Simulation summary

At the r2SCAN meta-GGA level, Zr6NiCl15 (Im-3m, cubic) shows a net magnetic moment of 0.05 μB/atom.
At the r2SCAN meta-GGA level, VTiGeC (P-6m2, hexagonal) shows a net magnetic moment of 0.00 μB/atom.